Calculated properties

Calculations on Ge_Al–Mg_Al in wurtzite aluminum nitride (charge -1, spin 1/2, about C1 symmetry, nucleus: Al with 4 N at 1.83 to 1.91 Å, 3.21 Å from the atom with the most spin) with DD-PBE0 on HSE06 geometries (remark: this charge is never the stable one) yield an aluminum-27 nuclear quadrupole coupling eQV_zz/h of -4.75 MHz and a net unpaired spin inside the atomic Voronoi polyhedron of 0.010 electrons.